Computed values

DFT (r2SCAN) gives the (110) face of tetragonal SnRh8 (space group I4/mmm) (11.5 Å thick) a surface formation energy of 2.50 J/m^2.
rev-vdW-DF2 predicts that the (100) face of tetragonal SnAu3Pd4 (space group I4/mmm) (4.2 Å thick) (remark: doubtful: it includes the strain energy of another functional's geometry) has a surface formation energy of 1.37 J/m^2.
SCAN+rVV10 gives the (100) face of orthorhombic In2Te (space group Cmcm) (8.7 Å thick) (remark: doubtful: it includes the strain energy of another functional's geometry) a surface formation energy of 0.40 J/m^2.
DFT (r2SCAN) gives the (010) face of orthorhombic InRh2Y2 (space group Immm) (8.7 Å thick) a surface formation energy of 1.51 J/m^2.
PET-OMat-S (machine-learned potential) predicts that the (110) face of tetragonal CoIrTi4 (space group P4/mmm) (8.5 Å thick) has a surface formation energy of 1.83 J/m^2.
PET-OMAD-S (machine-learned potential) gives the (10-10) face of hexagonal In3CuPd2La3 (space group P-62m) (19.7 Å thick) a surface formation energy of 1.04 J/m^2.
hybrid DFT (HSE06) gives the (100) surface of SrNi2Ga2 (space group P4/nmm) (6.3 Å film) (remark: doubtful: it includes the strain energy of another functional's geometry) a surface formation energy of 0.97 J/m^2.
DFT-PBEsol gives the (110) surface of Ti4Ru5Si (space group P4/mmm) (8.6 Å film) a surface formation energy of 2.62 J/m^2.
BEEF-vdW predicts that the (100) face of orthorhombic MgBa2P2 (space group Cmc2_1) (4.4 Å thick) (remark: doubtful: it includes the strain energy of another functional's geometry) has a surface formation energy of 0.59 J/m^2.
DFT (r2SCAN) predicts that the (100) face of monoclinic MnV10 (space group C2/m) (20.6 Å thick) has a surface formation energy of 3.00 J/m^2.
BEEF-vdW gives the (110) face of full-Heusler Fe2TiSi (9.9 Å thick) a surface formation energy of 2.80 J/m^2.
PET-OMat-S (machine-learned potential) predicts that the (111) face of cubic GaRh3 (space group Pm-3m) (10.9 Å thick) has a surface formation energy of 1.54 J/m^2.